Calculated properties

tetragonal intermetallic ScNb2Ga2 in P4/nmm, #129 by DFT (PBE) => density ρ 6.69 g/cm³, E_hull (compound itself excluded from the hull) 71 meV per atom, cohesion energy 5.03 eV per atom, N(EF) 0.66 per eV per atom
monoclinic potassium lanthanum copper antimonide KLaCu2Sb2 in C2/m, #12 by DFT-LDA => density ρ 6.22 g/cm³, N(EF) 0.071 per eV per atom
tetragonal EuYBrF4 in I4/mmm, #139 by r2SCAN meta-GGA => density ρ 5.07 g/cm³, E_hull (compound itself excluded from the hull) 56 meV per atom, cohesion energy 5.51 eV per atom
K2Ag4Cr3O12 in Cmcm by r2SCAN+U => density ρ 4.59 g/cm³, E_hull (compound itself excluded from the hull) 16 meV per atom